A S vacancy defect (v_S) in Ge8Se7S (P-1, No. 2) was studied in DD-RSH-CAM (remark: further charges may be stable), where its (0/+2) defect level above the top of the valence band equals 0.59 eV, its (0/+2) defect level below the bottom of the conduction band equals 0.82 eV, its (-1/0) defect level above the top of the valence band equals 0.86 eV, its (-1/0) defect level below the bottom of the conduction band equals 0.55 eV, its (-2/-1) defect level above the top of the valence band equals 1.03 eV and its (-2/-1) defect level below the bottom of the conduction band equals 0.38 eV.